At the HSE06+rVV10 on r2SCAN+rVV10 geometries level, single K adatom on a free-standing pristine 1H-WSe2 monolayer (remark: not checked against measurements) shows an E_b for penetration through the sheet, from the landing site of 8.39 eV.
According to RPBE on r2SCAN+rVV10 geometries, single Hf adatom on a free-standing h-BN monolayer containing a divacancy (remark: not checked against measurements; leaving the opening costs more) has an E_b for penetration through the sheet, from the landing site of 1.23 eV.
According to HSE06-D3(BJ) on r2SCAN+rVV10 geometries, one Se atom on free-standing monolayer h-BN with a divacancy (remark: r2SCAN+rVV10 missed the one such barrier measured; bonds of the sheet break open; only between two bound sites, not for getting free; leaving the opening costs more; partly strain, at r2SCAN+rVV10's lattice constant) has a ΔE‡ for passage through the sheet (from the landing site) of 0.37 eV.
At the rev-vdW-DF2 on r2SCAN+rVV10 geometries level, an W adatom on a free-standing 1H-MoS2 monolayer with a single top-side S vacancy, biaxially stretched by 4% (remark: not checked against measurements) shows an out-of-plane diffusion barrier across the sheet from the top side, from the landing site of 2.12 eV and a penetration barrier from below, relative to the landing site of 2.12 eV.
According to RPBE on r2SCAN+rVV10 geometries, one Re atom on free-standing monolayer 1H-MoS2 with one S vacancy in the upper face (remark: not checked against measurements; from below, a trap on the path costs more to leave; assumes that the spin changes freely) has an out-of-plane diffusion barrier across the sheet from the top side, from the landing site of 3.30 eV and a penetration barrier from below, relative to the landing site of 0.98 eV.
According to RPBE on r2SCAN+rVV10 geometries, one Ga atom on free-standing monolayer 1T-SnS2 with one S vacancy in the upper face (remark: not checked against measurements; from below, a trap on the path costs more to leave) has an out-of-plane diffusion barrier across the sheet from the top side, from the landing site of 1.35 eV and a penetration barrier from below, relative to the landing site of 1.58 eV.
At the HSE06+rVV10 on r2SCAN+rVV10 geometries level, one Cd atom on free-standing monolayer 1H-WS2 with one S vacancy in the upper face (remark: not checked against measurements; assumes that the spin changes freely) shows an out-of-plane diffusion barrier across the sheet from the top side, from the landing site of 6.76 eV and a penetration barrier from below, relative to the landing site of 6.58 eV.
At the HSE06+rVV10 on r2SCAN+rVV10 geometries level, one Na atom on a free-standing h-BN monolayer with a four-atom vacancy (one N atom plus its three nearest neighbors removed) (remark: not checked against measurements; leaving the opening costs more) shows an E_b for penetration through the sheet, from the landing site of 0.02 eV and a barrier to cross the sheet from its most stable binding site of 0.14 eV.
At the RPBE on r2SCAN+rVV10 geometries level, single Ta atom on freestanding GaSe monolayer with one Se vacancy in the top Se layer (remark: not checked against measurements; the atom pulls one of the sheet's from its place; a trap on the path costs more to leave; from below, a trap on the path costs more to leave; leaving the opening costs more) shows an out-of-plane diffusion barrier across the sheet from the top side, from the landing site of 0.21 eV and a penetration barrier from below, relative to the landing site of 0.34 eV.
At the rev-vdW-DF2 on r2SCAN+rVV10 geometries level, one Sr atom on free-standing graphene with a N-substituted C monovacancy (3 N atoms replacing the rim atoms) (remark: not checked against measurements) shows an E_b for penetration through the sheet, from the landing site of 6.63 eV.
According to RPBE on r2SCAN+rVV10 geometries, Cr/1H-MoS2 free-standing monolayer with two adjacent top-face S monovacancies (one Cr atom) (remark: not checked against measurements; assumes that the spin changes freely) has an out-of-plane diffusion barrier across the sheet from the top side, from the landing site of 2.89 eV and a penetration barrier from below, relative to the landing site of 1.96 eV.
At the RPBE on r2SCAN+rVV10 geometries level, single In atom on freestanding h-BN monolayer with a 21.8° tilt grain boundary of pentagon-heptagon (5-7) pairs containing N-N bonds (remark: not checked against measurements; from below, a trap on the path costs more to leave) shows an out-of-plane diffusion barrier across the sheet from the top side, from the landing site of 4.46 eV and a penetration barrier from below, relative to the landing site of 4.10 eV.
At the rev-vdW-DF2 on r2SCAN+rVV10 geometries level, an Ag adatom on a free-standing 1H-MoS2 monolayer with a single top-side S vacancy, biaxially stretched by 6% (remark: not checked against measurements; from below, a trap on the path costs more to leave) shows an out-of-plane diffusion barrier across the sheet from the top side, from the landing site of 2.86 eV and a penetration barrier from below, relative to the landing site of 1.34 eV.
At the HSE06+rVV10 on r2SCAN+rVV10 geometries level, isolated Bi atom on suspended pristine single-layer h-BN (remark: not checked against measurements; assumes that the spin changes freely) shows an E_b for penetration through the sheet, from the landing site of 11.28 eV.
According to r2SCAN+rVV10, one Ta atom on a free-standing 1H-MoS2 sheet with a MoS3 vacancy complex cut from the top side, three S neighbours of the missing Mo being absent (remark: not checked against measurements; the atom falls into the opening, which then holds it; a hop in from further out wasn't calculated; leaving the opening costs more) has an out-of-plane diffusion barrier across the sheet from the top side, from the landing site of 0.00 eV and a penetration barrier from below, relative to the landing site of 0.00 eV.
At the HSE06+rVV10 on r2SCAN+rVV10 geometries level, single Ca atom on a freestanding h-BN sheet, one layer thick, with one B atom removed (remark: not checked against measurements; leaving the opening costs more) shows an E_b for penetration through the sheet, from the landing site of 3.49 eV.